Computed values

When PbVCSn (P3m1) is calculated with PBEsol (remark: doubtful), the DOS spin polarization near EF is 52.48 %. When Fe6CoNi5 (#123) ((001)-plane biaxial strain: +2%) is calculated with PBEsol, the DOS spin polarization near EF is -39.64 %, the maximum site-projected spin moment is 2.616 Bohr magnetons and the mean in-plane stress (negative in compression) is 4.255 GPa. We ran PBEsol on SrCoNO2 (#123) (+2.4% [110] uniaxial strain) (remark: doubtful) and found that its DOS spin polarization near EF is -39.22 %. We ran vdW-DF on CaCu5-type LaNi5 (P6/mmm) (at 8 GPa) (remark: doubtful: the smearing may have much effect on the result) and found that its DOS spin polarization near EF is -12.60 % and its maximum site-projected spin moment is 0.188 Bohr magnetons. We ran PBEsol on Co4B3 (#15) (5 GPa) and found that its DOS spin polarization near EF is -17.02 % and its maximum site-projected spin moment is 0.215 Bohr magnetons. We ran PBEsol on Hf3V2N5 (#71) (lattice fixed to that of Hf3Zr2N5) (remark: doubtful) and found that its DOS spin polarization near EF is 29.30 % and its maximum site-projected spin moment is 1.319 Bohr magnetons. When CrTe2 (#205) is calculated with PBEsol (remark: doubtful: differences from other cells or methods may come from unequal k-meshes, smearings or other settings), the DOS spin polarization near EF is 2.60 %. When LiFeO2 (#186) ((0001)-plane biaxial strain: +1.5%, cell clamped out of plane) is calculated with PBE (remark: not the ground state), the DOS spin polarization near EF is 7.51 %, the maximum site-projected spin moment is 3.916 Bohr magnetons, the strain energy is 3.000 meV per atom and the mean in-plane stress (negative in compression) is 4.126 GPa. Experimentally, unstrained LiFeO2 (tetragonal, I41/amd) has an ordered moment of 4.5 μB (for Fe, 77 K). When LaAgV2O6 (#123) (2 GPa) is calculated with PBE (remark: doubtful), the DOS spin polarization near EF is 78.56 %. We ran LDA on Co2SiO4 (Fd-3m) (+3% biaxial strain in the (001) plane) and found that its DOS spin polarization near EF is -99.68 % and its maximum site-projected spin moment is 2.602 Bohr magnetons. When unstrained Co2SiO4 (Pnma) is measured, the ordered moment is 3.87 μB (single crystal, for Co, 2.5 K, Co1 (4a) site, neutron diffraction). When Mn3Co6Ga2Sn (#164) (-3.6% [0001] uniaxial strain) is calculated with PBE (remark: doubtful: the average over energy may be far from the value at the Fermi level itself, and can even change the other way), the DOS spin polarization near EF is 64.54 %. We ran PBEsol on Ba2RuSnO6 (#123) ((001)-plane biaxial strain: -1%) (remark: doubtful) and found that its DOS spin polarization near EF is 6.91 % and its maximum site-projected spin moment is 0.137 Bohr magnetons. We ran PBE on Sr2Co5Cd5 (#187) (lattice fixed to that of Sr2Pt5Cd5) and found that its DOS spin polarization near EF is -53.24 % and its maximum site-projected spin moment is 1.802 Bohr magnetons. When SrMnSi2 (#139) (4 GPa) is calculated with SCAN, the DOS spin polarization near EF is -20.82 % and the maximum site-projected spin moment is 2.602 Bohr magnetons. We ran PBEsol on MnFePtCo (#99) (remark: doubtful) and found that its DOS spin polarization near EF is -40.24 %. We ran PBEsol on PbSrRu2O6 (#225) and found that its DOS spin polarization near EF is 14.93 %.